Crystal; Space group; Case; Method; Remark; Result
amorphous-phase In2O3; -; "In atom (bonded to 6 O; 3.45 Å from the defect) at interstitial H (charge -1; as a hydroxyl; nearest metals In at 2.5 Å, In at 2.6 Å, In at 2.8 Å, In at 2.9 Å and In at 3.3 Å)"; r2SCAN; "not checked against measurements; a learned potential made the glass; it may ionize in a larger cell; metals trap two of the electrons, and in HSE06 such forms are almost never as stable as charge +1; without the cell's charged background, about 0.2 eV higher per unit of positive charge; with the core hole its sign may differ"; "initial-state In 1s binding-energy shift (relative to its element's mean in the defect-free film) -0.15 eV; initial-state In 1s binding-energy shift (relative to the same atom without the defect) -0.28 eV"
CH2CHCH* dissociation into CH2CH* and CH* on the N/Ti-terminated TiN(100) surface; -; -; harmonic transition-state theory on r2SCAN+rVV10//rev-vdW-DF2; the same calculation in rev-vdW-DF2 missed its lab check on barriers; "log10 of the forward rate constant in s⁻¹ (200 °C) -7.9; log10 of the forward rate constant in s⁻¹ (300 °C) -4.3; log10 of the forward rate constant in s⁻¹ (400 °C) -1.8; log10 of the backward rate constant in s⁻¹ (300 °C, per site at unit coverages) 5.9"
amorphous Si36O75H6 cell representing SiO2 with one OH per six silicon atoms; -; reaction Si-O + HBr → Si-Br + H-O of one molecule with one Si-O bond, attack on the Si of an SiO4 unit at one 1.63 Å bond chosen for a low saddle point, leaving O shared by 2 Si with a bridging angle of 136°; transition-state theory on r2SCAN+rVV10; "not checked against measurements; the glass is a bond-switching model; rough, as the saddle's unstable mode wasn't resolved; no tunnelling or back reaction"; "log10 of the prefactor in s⁻¹ (including the zero-point term, 25 °C) 11.8; log10 of the rate constant in s⁻¹ (once the molecule is beside the bond, 400 °C) 4.9; log10 of the rate per bond in s⁻¹ (in equilibrium with the gas at 1 bar, 400 °C) -0.6; log10 of the prefactor in s⁻¹ (including the zero-point term, 400 °C) 11.8; log10 of the rate constant in s⁻¹ (once the molecule is beside the bond, 900 °C) 7.8; log10 of the rate per bond in s⁻¹ (in equilibrium with the gas at 1 bar, 900 °C) 1.8"
W adatom on pseudomorphic 2 ML Ru/Cu(111); -; -; RPBE; "not checked against measurements; the adatom is partly embedded, or the surface buckles under it; probably depends on the cell's size; the added element's arrangement is assumed"; hopping diffusion barrier in the easiest direction 1.101 eV
cyclo[CH(SiCl)CHCHCHCH] in the adsorbed state on the (210) facet of HfSi terminated by silicon (Miller indices for b < c < a); -; -; optB88-vdW//rev-vdW-DF2; the same calculation in rev-vdW-DF2 missed its lab check; formation energy (against HCl(g), SiH4(g), CH4(g) and H2(g)) 3.29 eV
tetragonal ditungsten nitride (W2N); I41/amd; free-standing 0.48 nm diameter [001] nanowire, 12-atom W8N4 repeat unit, axial transport at 300 K; r2SCAN; "not checked against measurements; magnetic here, unlike the bulk, perhaps spuriously; functionals differ widely on its moments; another spin state competes; gapped, so only thermal carriers conduct and the value is very unsure"; "ballistic conductance 0.0387 G₀; ballistic conductance per cross-sectional area 0.0163 ×10¹⁵ S/m²; ratio to the bulk's ballistic conductance per area 0.0225; ratio to the bulk's conductivity (at the same constant relaxation time) 0.0070"
amorphous Ga2O3; -; "O atom (bonded to 3 Ga; 3.12 Å from the defect) at an O vacancy holding two H (charge +2; as one H on metal and a hydroxyl; the missing O was bonded to 3 Ga; nearest metals Ga at 1.8 Å, Ga at 1.8 Å, Ga at 2.3 Å, Ga at 2.9 Å and Ga at 3.3 Å)"; r2SCAN; "such values missed their lab check; a learned potential made the glass"; "quadrupole coupling C_Q of ¹⁷O 5.78 MHz; field-gradient asymmetry η 0.75"
a-InGaZnO (In:Ga:Zn = 1:4:1); -; "In atom (neighbours O at 2.01, 2.05, 2.07 and 2.08 Å; nearest metal Ga at 3.16 Å; 3.41 Å from the defect) at an O vacancy holding one H (charge 0; as H on metal; the missing O was bonded to 3 Ga; nearest metals Ga at 1.8 Å, Ga at 2.1 Å, Ga at 2.3 Å, Zn at 2.8 Å and Ga at 3.1 Å)"; HSE06 on r2SCAN geometries; "a learned potential made the glass; this form is never the stable one in HSE06"; "net s spin on the atom (in its PAW sphere) 0.004 electrons; net p spin on the atom (in its PAW sphere) 0.001 electrons; net d spin on the atom (in its PAW sphere) 0.000 electrons"
Si4O5N2 film on the Si(001) substrate; -; "Si atom (bonded to 1 H at 1.50 Å and 3 Si at 2.36 to 2.43 Å; bonded to the added H; 0.8 Å into the Si from the interface) at an O vacancy with added H (charge +1; 0.1 Å into the Si from the interface) in a stack"; HSE06 ΔSCF; "atoms' shifts narrowly missed their lab check; one small model of the interface; the frozen core made Si's shifts 12% too large in test molecules"; core-level Si 2p binding-energy shift (relative to the same atom without the defect) -0.29 eV
Al4Sb3As; P-43m; Ir on Al's site, an ordered alloy, in the growth that favours it most, with chemical potentials relative to the elements of -1.59 eV for Ir and -0.48 eV for Al; r2SCAN+rVV10 with HSE06 band edges; not checked against measurements; "formation energy with Fermi level at valence band top (charge +2) 2.81 eV; formation energy with Fermi level at valence band top (charge -1) 4.62 eV; formation energy with Fermi level at valence band top (charge -2) 6.16 eV; formation energy with Fermi level at valence band top (charge -3) 8.39 eV"
IrH(PF3)4/Si2H6 thermal ALD process for IrSi on Si-terminated IrSi(011) (b < a < c); -; doses: 10 Pa for 2 s then 100 Pa for 10 s, with 5 s purges; a mean-field microkinetic model on r2SCAN+rVV10//rev-vdW-DF2 (worse than guessing on published processes); "this model missed its lab check; growth from the precursor alone may be false; saturation is unsure, as dense layers rebuild the surface; no growth of IrSi, with solid SiP favoured; that may be false, as this functional puts deposition too far uphill; not yet steady"; "net Ir growth per cycle (400 °C) 0.013 atoms/nm²; net Si growth per cycle (400 °C) 0.021 atoms/nm²"
H2F3⁻-mediated Si–O bond scission in the SiO2 model cluster SiF3-OSiH3 in water; -; 3 additional explicit H₂O, etchant at 1 mol L⁻¹, associative reaction path; ωB97M-V/SMD//B3LYP-D4; this method missed its lab check; "gas-phase electronic part of the Gibbs energy barrier at 25 °C 17.0 kJ/mol; continuum solvation part of the Gibbs energy barrier at 25 °C 15.2 kJ/mol; zero-point part of the Gibbs energy barrier at 25 °C -2.9 kJ/mol; thermal enthalpy part of the Gibbs energy barrier at 25 °C 1.3 kJ/mol; entropic (-TΔS) part of the Gibbs energy barrier at 25 °C -5.4 kJ/mol"
perovskite BaTiO3 with 6 Ca for Ba and 6 Zr for Ti in 8 formula units; -; one quasi-random cell, stress-free, space group Cc, pseudocubic axes a ≤ b ≤ c; r2SCAN+rVV10; not checked against measurements; "lattice constant a 4.006 Å; lattice constant b 4.006 Å; lattice constant c 4.036 Å; volume per formula unit 64.76 Å³"
amorphous In-Ga oxide (In:Ga = 1:2); -; nearest metal to an H on metal at interstitial H (charge -1); LAK on r2SCAN geometries; "such values missed their lab check, which had only other elements; a learned potential made the glass; some sites include a lasting rearrangement of the glass; most sites probably have a lower form"; "size of the quadrupole coupling C_Q of ¹¹⁵In (mean over 10 sites where that is In) 275 MHz; size of the quadrupole coupling C_Q of ¹¹⁵In (lowest of 10 sites where that is In) 202 MHz; size of the quadrupole coupling C_Q of ¹¹⁵In (highest of 10 sites where that is In) 390 MHz; scatter (1σ) of the size of the quadrupole coupling C_Q of ¹¹⁵In (over 10 sites where that is In) 63 MHz; size of the quadrupole coupling C_Q of ¹¹⁵In (mean over the 3 sites where it's bonded to 4 O and 1 H) 242 MHz; size of the quadrupole coupling C_Q of ¹¹⁵In (mean over the 6 sites where it's bonded to 5 O and 1 H) 273 MHz"
amorphous InZnO_x (In/Zn = 5/1); -; "In atom (bonded to 5 O; 3.60 Å from the defect) at an O vacancy (charge +2; the missing O was bonded to 2 In and 1 Zn; nearest metals Zn at 2.3 Å, In at 2.3 Å, In at 2.5 Å, Zn at 3.0 Å and Zn at 3.1 Å)"; HSE06 on r2SCAN geometries; "such values missed their lab check, which had only other elements; a learned potential made the glass; the sign means little, as η is near 1"; quadrupole coupling C_Q of ¹¹⁵In 218 MHz
wurtzite GaN; P63mc; interstitial Ir, charge 0, spin 1/2, about Cs symmetry, nucleus: Ga with 4 N at 1.88 to 1.96 Å, 3.63 Å from the atom with the most spin, mean of 2 alike; HSE06; -; "quadrupole coupling eQVzz/h of ⁶⁹Ga -10.4 MHz; field-gradient asymmetry η 0.61; net spin on the atom (in its Voronoi cell) 0.007 electrons; net p spin on the atom (in its PAW sphere) 0.001 electrons; net d spin on the atom (in its PAW sphere) 0.004 electrons"